Crystal  System  Functional  Remark  Result
asymmetric 101° grain boundary (-1 -2 0)/(0 2 1) in C49 ZrSi2  -  r2SCAN  not checked against measurements  excess energy of the grain boundary per unit area 0.87 J m⁻²
the asymmetric 52.2° grain boundary (5 -11 3)/(-5 -9 7) (Σ31) in fluorite CoSi2  -  PBEsol  not checked against measurements; may depend on the cell's size  excess energy of the grain boundary per unit area 1.22 J m⁻²
twin boundary on (113) in C54 TiSi2  axis convention a < b < c  r2SCAN  not checked against measurements  excess energy of the grain boundary per unit area 1.369 J m⁻²; area-normalized excess volume 0.21 Å
91-degree asymmetric boundary where the (9 -1 2) face of one C11b MoSi2 grain meets the (0 1 -5) face of another  -  RPBE  not checked against measurements  excess energy of the grain boundary per unit area 2.01 J m⁻²
Σ11 (113)[1-10] symmetric tilt grain boundary in fluorite NiSi2  -  PBEsol  not checked against measurements  excess energy of the grain boundary per unit area 0.720 J m⁻²
the Σ59 (3 3 10)[1-10] symmetric tilt grain boundary in bcc W  -  r2SCAN  this method missed its lab check  excess energy of the grain boundary per unit area 2.794 J m⁻²; area-normalized excess volume 0.35 Å
asymmetric 38.8° grain boundary (-8 -11 10)/(16 -5 -2) (Σ95) in fcc Cu  -  RPBE  not checked against measurements; sensitive to the k-points  excess energy of the grain boundary per unit area 0.86 J m⁻²
Σ11 (995)/(-3 -3 13)[1-10] asymmetric tilt grain boundary in diamond-cubic Si  -  PBEsol  not checked against measurements  excess energy of the grain boundary per unit area 0.643 J m⁻²